Simulation summary

When cubic Ba2ThHfO6 in Fm-3m is calculated with r²SCAN, the E_form is -3.59 eV per atom.
We ran r²SCAN on TlLaF6 in P21/m and found that its bulk modulus B0 is 83 GPa.
When TlBO2 in R32 is calculated with r²SCAN, the E_form is -1.89 eV per atom.
When rhombohedral RbF3 in R-3m is calculated with HSE06, the calculated electronic band gap is 4.28 eV.